First-principles data

Compound  Space group  Case  Functional  Remark  Result
amorphous HfO2 with 6.7 F atoms/nm²  -  Zn atom (bonded to 2 C, and to Hf of the surface) of intact adsorbed ZnEt2, coverage 0.84 × 10¹⁴ cm⁻²  PBEsol ΔSCF on r2SCAN+rVV10 geometries  its lab check passed, but had no case like this; one small patch, and a learned potential made the glass; the surface is metastable, as it has a lower form; its calibration, in a metal, may not carry over; a bond of the surface opens  Zn 2p3/2 BE (vs. E_vac of the adsorbate-free surface, one-point calibration to experiment) 1027.57 eV
amorphous indium gallium zinc oxide with an atomic ratio of In:Ga:Zn = 4:2:3  -  O atom (neighbours Ga at 1.87 Å (which has 4 O), Zn at 2.07 Å (5 O), In at 2.12 Å (6 O), In at 2.30 Å (6 O)), non-defective cell, melt-quench realization 6, spectrum broadened by 1 eV, photon energies calibrated using the experimental ZnO peak  r2SCAN with a full core hole  such values missed their lab check; a learned potential made the glass  O K-edge absorption threshold (taken at a cross-section of 0.25 Mb) 532.33 eV; normalized first moment of the O K-edge XAS spectrum over 528–548 eV 538.50 eV; photon energy of the 1st of 4 absorption maxima at the oxygen K edge 534.3 eV; hν at the 2nd of 4 O K-edge absorption maxima 536.1 eV; energy of the 3rd of 4 peaks in the O K-edge XAS spectrum 538.0 eV; 4th peak energy in O K-XANES (of 4 peaks) 545.3 eV
hydroxylated α-Al2O3(0001) surface with 15.3 bridging OH groups per nm²  -  Cl atom (in Cl2Si; bonded to Si; accepting an H bond from O; Cl-Si 2.19 Å) of the adsorbed product of the step O-H* + O-SiCl3* → (O)2SiCl2* + HCl (earlier: SiCl4 binds at O-H and loses Cl as HCl), coverage 0.73 × 10¹⁴ cm⁻²  r2SCAN ΔSCF on r2SCAN+rVV10 geometries  its lab check passed, but had no case like this; the product may have lower forms  Cl 2p3/2 BE (vs. E_vac of the adsorbate-free surface, one-point calibration to experiment) 203.40 eV
β-trisilicon tetranitride  P63/m, hexagonal  Hf substituting for Si paired with C substituting for Si, minimum-energy configuration at every charge state  r2SCAN  not checked against measurements  (-/0) CTL above the VBM 2.83 eV; ∂(ε(0/-1) − E_VBM)/∂P 8 meV/GPa; pressure coefficient of E_C − ε(0/-1) 6 meV/GPa
reaction SiH4* → SiH3* + H* on Ni/Si-terminated NiSi(111) precovered with 1.9 (EtCp) per nm²  -  lateral cell area: 1.54 nm²  harmonic transition-state theory on optB88-vdW//rev-vdW-DF2  the same calculation in rev-vdW-DF2 missed its lab check on clean surfaces' barriers; the saddle has no imaginary mode on a rigid slab  log10 k_b (s⁻¹ per site, unit coverages) at 300 °C 0.3; log₁₀ of the reaction probability per gas-surface collision at 300 °C, without blocking by the layer -1.9
uncovered InP(110) surface  -  reaction H2S → SH* + H* (dissociative adsorption), lateral cell area of 1.47 nm²  ωB97M-V//r2SCAN+rVV10  not checked against measurements  pre-reaction adsorption energy, negative when bound -0.79 eV; E(product) − E(separated reactants) -1.17 eV
near-interface O vacancy in SiO2/Si(110)  -  0.1 Å into the Si from interface 1, total charge 0, reaction: Si-Si + H2 → Si-H + H-Si  r2SCAN+rVV10  one path at one site in one model; not checked against measurements  relative energy of the initial state (zero: separated neutral site and H2 gas molecule) -0.06 eV; apparent activation energy relative to the separated neutral site and gas-phase H2 2.13 eV; E_FS relative to neutral site + H2(g) -0.25 eV
amorphous In-Ga oxide (In:Ga = 3:1)  -  O atom (bonded to 2 In and 2 Ga at 1.96 to 2.26 Å), defect-free, quenched sample 5  LAK on r2SCAN geometries  such values missed their lab check; a learned potential made the glass; the sign means little, as η is near 1  C_Q (e²qQ/h) of ¹⁷O -2.60 MHz
elementary step AlH(CH3)Cl* → AlHCl* + CH3* on RuAl(110) with mixed Al/Ru termination  -  -  optB88-vdW//rev-vdW-DF2  the same calculation in rev-vdW-DF2 missed its lab check; only an estimate, as no saddle converged  activation energy (E_a) relative to the adsorbed reactant state 0.28 eV; transition-state energy relative to the gas-phase reactant -2.54 eV
amorphous indium gallium zinc oxide with an atomic ratio of In:Ga:Zn = 2:1:2  -  O atom (bonded to 1 In and 3 Zn; 3.05 Å from the defect) at interstitial H (charge +1; as a hydroxyl; nearest metals Zn at 2.3 Å, Ga at 2.5 Å, Zn at 2.5 Å, In at 2.7 Å and Ga at 2.9 Å)  LAK on r2SCAN geometries  such values missed their lab check; a learned potential made the glass  C_Q (e²qQ/h) of ¹⁷O 2.73 MHz
hydroxylated bixbyite Y2O3(111), with 3.1 bridging OH per nm²  -  S atom (in CH3O3S; bonded to 3 O and C) of the adsorbed product of the step OH* + MeSO3H → O3SMe* + H2O, coverage 0.52 per nm²  PBEsol ΔSCF on r2SCAN+rVV10 geometries  its lab check passed, but had no case like this; the product may have lower forms  S 2p3/2 BE (vs. E_vac of the adsorbate-free surface, one-point calibration to experiment) 172.83 eV
α-cristobalite SiO2(101) with 4.9 single silanols per nm²  -  N atom (in Cl3H2NTa; bonded to 2 H and Ta) of the adsorbed product of the step O-TaCl4* + NH3 → O-TaCl3(NH2)* + HCl (earlier: TaCl5 binds at O-H and loses Cl as HCl), coverage 0.61 per nm²  PBEsol ΔSCF on r2SCAN+rVV10 geometries  its lab check passed, but had no case like this; the product may have lower forms  N 1s BE (vs. E_vac of the adsorbate-free surface, one-point calibration to experiment) 404.53 eV
Sr-substituted Pbca Hf0.5Zr0.5O2 (antipolar orthorhombic), Sr/(all cations) = 3.12%, compensating O vacancy site fraction = 1.56%  -  epitaxially strained to the (111) plane of the polar phase at +1% biaxial strain, in its own lowest-energy orientation, single Zr16Hf15SrO63 SQS  HSE06 on r2SCAN+rVV10 geometries  not checked against measurements  calculated E_g (counting any defect levels) 5.50 eV
near-interfacial V_O center in the SiO2 (amorphous)/β-Ga2O3(-201) stack  -  6.1 Å into β-Ga2O3 from interface 2, site bonded to 4 Ga  r2SCAN  one site in one model; a metastable level in HSE06; the same calculation in HSE06 missed its lab check  defect transition energy (+1/0) measured upward from the top of the β-Ga2O3 valence band 1.75 eV
periclase (magnesium monoxide)  -  Rh substituting for Mg, charge +2, spin 1/2, about D4h symmetry, nucleus: Mg with 6 O at 2.05 to 2.15 Å, 3.03 Å from the atom with the most spin, mean of 4 alike  HSE06  the isotropic part lacks core polarization  ²⁵Mg HFC principal component A_ii (smallest in magnitude) -1.27 MHz; ²⁵Mg A-tensor eigenvalue ranked second by absolute value -1.29 MHz; ²⁵Mg HFC principal component A_ii (largest in magnitude) -2.29 MHz
non-crystalline MgSiO3  -  one triplet O2 molecule, at the minimum-energy site of one simulation cell, centre 2.73 Å from the closest atom of the guest-free glass, closest contact O···Mg = 2.68 Å  r2SCAN+rVV10  not checked against measurements; a learned potential made the glass; the search can miss sites where the gas takes an electron or reacts  gas insertion energy E_ins (w.r.t. the free gas, negative for binding) -0.31 eV; ZPE correction to the solution energy 0.03 eV
W vacancies on Si-terminated WSi2(112) (C11b)  -  terminating atoms displaced, lowest energy found at the periodicity of the truncated bulk  RPBE  the same calculation in r2SCAN missed its lab check on pure metals' adatoms; its lowest form is Si vacancy plus W vacancy plus Si adatom; a lower path may exist; may depend on the cell's size; this form of the face wouldn't be stable in equilibrium  E_m∥, migration barrier in the [11-1] direction 4.13 eV; E_m along [11-1] (from the lowest metastable state on the path) 3.65 eV; activation energy for migration across [11-1] 4.03 eV; migration energy barrier E_m across [11-1] with respect to the path's lowest metastable configuration 3.55 eV
neutral complex [Hf(C7H5O2)(OH)3(H2O)2] in water  -  distorted pentagonal bipyramidal, singlet, ligand bound by 2 carboxyl O; ligand, in any protonation state: benzoate  ωB97M-V/SMD//B3LYP-D4 with no outer waters  -  ε_HOMO -9.601 eV; E(LUMO) (may correspond to a diffuse state) 0.411 eV; implicit-solvent free energy of solvation -165.9 kJ/mol; net dipole moment 13.26 D
H2O2-induced oxidation in water of the Al–As linkage in an Al(OH)2(H2O)–AsH2 cluster representing AlAs  -  1 M etchant, +3 explicit H2O, multi-step oxidation  ωB97M-V/C-PCM//B3LYP-D4  this method missed its lab check; includes the metal's uptake of water; the metal may hold too few waters  ΔG of the reactant complex vs. separated reactants (25 °C) -17.0 kJ/mol; first transition-state free energy referenced to the reactants at infinite separation (aluminum–oxygen bond formation, 25 °C) 5.6 kJ/mol; Gibbs energy change at 25 °C from the separated reactants to the first intermediate (bond uncleaved, metal bearing a new group other than water) -3.1 kJ/mol; ΔG(separated reactants → TS2) at 25 °C with 2 H transfers in TS2 21.0 kJ/mol; ΔG(IM2) relative to isolated reactants (bond unbroken, new metal-bound group other than H₂O, T = 25 °C) -15.2 kJ/mol; Gibbs free energy of TS3 relative to separated reactants, As-O formation with Al-As and O-O cleavage and H transfer, at 25 °C 44.9 kJ/mol
the third intermediate in the aqueous cleavage of the Si-N bond of SiF3-NHSi(OH)3 (a cluster model of silicon nitride) by acid hydrolysis with H3O⁺  -  3 further explicit waters, etchant at 1 mol/L, associative path; at this point: adduct  ωB97M-V/SMD//B3LYP-D4  -  Si-N WBO (bond to leaving group) 0.44; IAO atomic charge at the Si centre 2.03 e; intrinsic atomic orbital (IAO) charge of the departing nitrogen -0.97 e; Si-O Wiberg bond order (new bond) 0.70
GaAs(110) with OH and H coadsorbed one per site on all first-layer Ga and As atoms respectively  -  band of the antisymmetric C-H stretch of CH3 bonded to Si (6 modes per cell) at the reacting site after the step O-H* + SiMe3(NMe2) → O-SiMe3* + HNMe2, A_cell = 1.4 nm²  PBEsol  not checked against measurements; the product may have lower forms; rough, from few k-points  in-plane IR intensity per cell (x + y) 33 km/mol
w-aluminium nitride  -  Ca substituting for Al, charge +1, spin 1, about Cs symmetry, nucleus: Ca with 5 N at 2.16 to 2.85 Å, part of the defect, 2.23 Å from the atom with the most spin  HSE06  the isotropic part lacks core polarization  smallest-magnitude principal value of the ⁴³Ca hyperfine tensor -14.3 MHz; Ca-43 hyperfine principal value with the intermediate modulus -21.8 MHz; largest principal ⁴³Ca hyperfine interaction constant by absolute value -27.8 MHz
tetragonal HfSiO4 (hafnium(IV) silicate)  I41/amd, tetragonal  Zn substituting for Hf, charge -1, spin 1/2, about Cs symmetry, nucleus: Zn with 6 O at 2.06 to 2.26 Å, part of the defect, 2.7 Å from the atom with the most spin  HSE06  this charge is never the stable one; the isotropic part lacks core polarization  smallest-magnitude principal value of the ⁶⁷Zn hyperfine tensor -4.45 MHz; principal component of A(⁶⁷Zn) with the second-largest absolute value -6.28 MHz; largest-magnitude principal value of the ⁶⁷Zn hyperfine tensor -6.44 MHz
tetragonal Ru2Al3  I4/mmm, tetragonal  solute V atoms, chemical potentials bounded by the elemental phases or spontaneous vacancy formation, competing compounds not considered  RPBE on r2SCAN geometries  the same calculation in r2SCAN missed its lab check  equilibrium activation energy Q for diffusion via Al vacancies in the Ru-rich limit, measured from its lowest-energy site 2.59 eV; equilibrium activation energy for diffusion by the Al vacancy mechanism, relative to its most stable site (Al-rich limit) 4.43 eV
amorphous indium gallium zinc oxide with an atomic ratio of In:Ga:Zn = 2:3:1  -  O atom (bonded to 1 In and 2 Ga; 2.82 Å from the defect) at an O vacancy with one H 3.4 Å away (charge -1; as H on metal; the missing O was bonded to 2 In, 1 Ga and 1 Zn; the metals nearest to the vacant site are In at 1.5 Å, In at 1.8 Å, In at 2.6 Å, In at 2.8 Å and Ga at 3.4 Å)  r2SCAN  such values missed their lab check; a learned potential made the glass; metals trap two of the electrons, and in HSE06 such forms are almost never as stable as charge +1  C_Q (e²qQ/h) of ¹⁷O 4.79 MHz; asymmetry parameter η of the electric field gradient tensor 0.36
porous organosilica glass (SiCOH) with Me/Si = 2/3 (simulation cell: Si27C18O45H54)  -  reaction Si-CH3 + HBr → Si-Br + CH4 of one molecule with one Si-CH3 bond, a single 1.84 Å bond, picked for its low TS energy, between the attacked Si (bound to 3 O, 1 C) and the leaving C (bound to 3 H, 1 Si, angles to the bond 111°, 111°, 111°)  PBE0-D3(BJ) on r2SCAN+rVV10 geometries  not checked against measurements; the glass is a bond-switching model  ΔE(free molecule + empty glass → pre-reaction complex) -0.44 eV
monoclinic gallium sesquioxide  -  P substituting for O, on the O site with 4 Ga neighbours at a mean 2.01 Å, and after taking an electron on the O site with 3 Ga neighbours at a mean 1.87 Å, net spin 0 μB at charge +7 and 1 μB at charge +6  HISS  it has rearranged away from the named sites; the same atoms are lower as another defect; one charge is never the lowest (negative U); an unsure charge correction; from an extrapolated curve; such values missed their lab check  lattice relaxation energy in charge state +6, starting from the relaxed structure of charge state +7 2.88 eV
monoclinic Al7BN8  Cm, monoclinic  Re substituting for Al, atomically ordered alloy, substitution at the 4b Wyckoff site, 4 neighbouring N atoms, average site–N distance 1.90 Å  r2SCAN with HSE06 band edges  -  max. stable charge state q 4 e
bare Ru(0001) slab  -  C atom (bonded to 2 H, N and C; C-N 1.47 Å, C-C 1.53 Å; one of 3 alike) of intact adsorbed Zr(NEtMe)4, coverage 0.63 × 10¹⁴ cm⁻²  r2SCAN ΔSCF on r2SCAN+rVV10 geometries  its lab check passed, but had no case like this  C 1s binding energy (referenced to the Fermi level, calibrated to one measured line) 285.40 eV
a shorted capacitor of wurtzite Al0.67Sc0.33N (0001) between Mo(110) electrodes  -  8 cation planes thick, ordered alloy with zigzag chains of the rarer cation, bcc Mo strained to fit the film, single domain, with Si in place of all the outermost cations at its top interface, polarized toward the top interface, planes counted from the interface that the polarization points away from  r2SCAN+rVV10  not checked against measurements  mean QTAIM charge of the cations in cation plane 1 2.18 e; mean QTAIM charge of the cations in cation plane 2 2.23 e; mean QTAIM charge of the cations in cation plane 3 2.23 e; mean QTAIM charge of the cations in cation plane 4 2.23 e; mean QTAIM charge of the cations in cation plane 5 2.22 e; mean QTAIM charge of the cations in cation plane 6 2.23 e
an N vacancy with added F near the interface of HfO2 on GaN(0001)  -  1.5 Å into the GaN from interface 1, the Ga face, (0001), of GaN against HfO2  HSE06  one site in one model; a metastable level; includes a wider rearrangement of the stack; its depth differs with its charge; this method missed its lab check  thermodynamic charge transition level ε(+1/0) referenced to the GaN valence band maximum 2.25 eV
the aqueous oxidation of the Si-H bond of SiH(GeH3)2-H (a cluster model of SiGe) by H2O2 with HCl  -  3 further explicit waters, etchant at 1 mol/L, its parts already together, one-step oxidation  B3LYP-D4/C-PCM  this method missed its lab check  increase in Gibbs energy at 25 °C across the pair of points setting the barrier in ωB97M-V 114.7 kJ/mol